| compound | symmetry | case | theory | remark | result |
|---|---|---|---|---|---|
| Cu17O18 | P-1 | - | r2SCAN+U+rVV10 | - | density 6.21 g/cm³; ΔE vs. competing phases 36 meV per atom; electronic DOS g(EF) 0.07 per eV per atom |
| Li9Co8Al19 | P-31m | hydrogen interstitial | r2SCAN | - | H–host binding energy for a single guest atom -0.20 eV; volume occupied by a single inserted H atom 3.6 Å^3; H-induced change in net cell magnetic moment (one atom added) 0.00 μB |
| (302) Na3BeZn2P3 surface | Cmcm | - | r2SCAN | - | surface energy γ 0.73 J m⁻² |
| Ca4TiGe3O12 | R-3 | - | r2SCAN | - | density 4.38 g/cm³; ΔE vs. competing phases 82 meV per atom; cohesion energy 5.62 eV per atom |
| NaCr4Tc(CO)20(C2HNF2)3(CN)F2 | P1 | - | r2SCAN+rVV10 | - | ΔHf -0.72 eV per atom |
| D019 MoIr3 | - | - | r2SCAN | - | ΔHf -0.36 eV per atom |
| Cu(HSO4)2 | P21/c | - | r2SCAN+U+rVV10 | the magnetic order is undecided | maximum local moment m_max 0.78 μB; saturation magnetic polarisation Js 0.08 T; ferromagnetic stabilization energy relative to the lowest competing magnetic order 0.0 meV per magnetic atom |
| Na4BeC12H4(BH4) | P3m1 | - | r2SCAN+rVV10 | - | calculated band gap 0.00 eV |
| Co2Pd2Pt | Cmcm | - | r2SCAN | - | maximum local moment m_max 2.26 μB; saturation magnetic polarisation Js 0.90 T; magnitude of the spin polarization at the Fermi level 67 %; ferromagnetic stabilization energy relative to the lowest competing magnetic order 9 meV per magnetic atom |
| CsCo24Ge26 | Pm | - | r2SCAN | - | ΔHf -0.01 eV per atom |
| tetragonal Sr2CaWO6 | - | - | r2SCANh | - | ΔHf -3.03 eV per atom |
| Pr7Ni29Ru6 | P-6 | - | r2SCAN | - | density 8.96 g/cm³; electronic DOS g(EF) 0.896 per eV per atom |
| Pt6InGa5 | Pmmn | - | r2SCAN | - | ΔHf -0.70 eV per atom |
| Cu3Al10Se17 | C2 | (001) surface, slab: large | r2SCAN | - | meta-GGA (r2SCAN) adsorption energy for *F -0.88 eV |
| AgMg2AlS4 | I-42m | - | HSE06 | - | calculated band gap 3.59 eV |
| Si2AsH4 | R-3 | (10-11) surface | r2SCAN | - | surface energy γ 0.20 J m⁻² |
| Mn3Pd | Pmmm | - | r2SCAN | - | maximum local moment m_max 3.96 μB; saturation magnetic polarisation Js 0.00 T; magnitude of the spin polarization at the Fermi level 0.00 %; ferromagnetic stabilization energy relative to the lowest competing magnetic order -231 meV per magnetic atom |
| SO3 | P212121 | - | SCAN | - | calculated band gap 6.25 eV |
| Ni13Pd4PtIn6N4 | Pmm2 | - | r2SCAN | - | mean atomic volume 12.6 Å3/atom |
| CaAgMg2GaTe5 | C2221 | - | r2SCAN+rVV10 | - | mean atomic volume 33.9 Å3/atom |
| LiAl2SbTe2 | I-4m2 | - | HSE06+D3 | - | calculated band gap 2.05 eV |
| Sr2TmSbO6 | P21/c | - | r2SCAN | - | single-particle level of the hole polaron measured from the VBM 1.90 eV; self-trapping energy of the hole polaron 0.62 eV |
| Mg8Cd7PbSn16P32 | P-4 | - | HSEsol | - | mean atomic volume 24.9 Å3/atom |
| Sr2Ga2O5 | P21/c | - | derived from HSE06, and from the study of self-trapping (r2SCAN, with the carrier's self-interaction removed), with any spin-orbit correction | - | calculated Eg (incl. any SOC shift) − STH level depth 2.20 eV |